Calculations on KPdZr2Te6 (R-3) with r2SCAN+rVV10 yield an E_f of -0.82 eV atom⁻¹.
With DFT-r2SCAN, we obtain for B₆Co₂Sm₄Th (R3̄m) an E_f of -0.47 eV atom⁻¹.
With r2SCAN+rVV10, we obtain for Be₃CrHO₅ (P3̄m1) an E_f of -2.56 eV atom⁻¹.
Calculations on Co₃Na₄O₈ (P1) with r2SCAN+U yield an E_f of -1.20 eV atom⁻¹.
Calculations on O₂SSb₂ (Cc) with r2SCAN+rVV10 yield an E_f of -0.94 eV atom⁻¹.
Calculations on AuLiO₂ (C2/m) with DFT-r2SCAN yield an E_f of -0.57 eV atom⁻¹.
With DFT-r2SCAN, we obtain for MnGeO₃ (manganese metagermanate) (Pnma) an E_f of -1.82 eV atom⁻¹.
With DFT-PBE, we obtain for Ni₅Sc₄Sn₄ (P4̄3m) an E_f of -0.60 eV atom⁻¹.